DFT results

compound & symmetry & system & functional & share of the mode's kinetic energy (on the defect's Be) & share of the mode's kinetic energy (on an N 1.52 Å from the defect's B, the higher in share of 2 such) & share of the mode's kinetic energy (on the defect's B) & share of the mode's kinetic energy (on an N 1.52 Å from the defect's B, the lower in share of 2 such) & angle of the motion from the c axis (for the defect's Be) [degrees] \\
\hline
wurtzite GaN & P63mc & B on Ga's site next to interstitial Be, charge 0, C1 but nearly Cs symmetry, local vibrational mode: the 13th highest of 13, in a phonon gap & DFT-r2SCAN & 0.57 & 0.07 & 0.07 & 0.07 & 89 \\